{"formula": "CuMgSrGe2", "sg": "I-4m2", "xc": "r²SCAN", "imaginary dielectric function ε2 (interband only) at 3 eV": 12, "imaginary dielectric function ε2 (interband only) at 5 eV": 8.8}
{"formula": "SnMgLa", "sg": "P4/nmm", "xc": "r²SCAN", "C_abs/V of a small sphere in water (400–700 nm) [μm²/μm³]": 11, "C_abs/V of a small sphere in water (700–1350 nm) [μm²/μm³]": 3.7}
{"formula": "BaAu2SiSeS3", "sg": "P1", "xc": "r2SCAN+rVV10", "mean atomic volume [Å^3/atom]": 24.8}
{"formula": "Al6HfSc5", "sg": "Immm", "xc": "r²SCAN", "R at λ = 450 nm [%]": 57, "R at λ = 550 nm [%]": 61, "R at λ = 633 nm [%]": 60, "R at λ = 650 nm [%]": 60}
{"formula": "AgRuMg4La2", "sg": "Amm2", "xc": "r²SCAN", "R at λ = 450 nm [%]": 54, "R at λ = 550 nm [%]": 57, "R at λ = 633 nm [%]": 60, "R at λ = 650 nm [%]": 60}
{"formula": "SrCd2Br6·8H2O", "sg": "P21212", "xc": "r2SCAN+rVV10 shifted to the HSE06 gap", "static index of refraction (electronic only)": 1.77, "ε∞": 3.13, "index of refraction at 589 nm": 1.80, "birefringence in the long-wavelength limit": 0.005, "birefringence at 589 nm": 0.005, "νd": 32}
{"formula": "BeSe", "sg": "P4/nmm", "xc": "r2SCAN+rVV10", "dNN(Be–Se) [Å]": 2.25}
{"formula": "MgInF6", "sg": "Fm-3m", "xc": "r²SCAN", "stiffness coefficient c11 [GPa]": 163, "stiffness coefficient c12 [GPa]": 27.4, "stiffness coefficient c44 [GPa]": 7.5}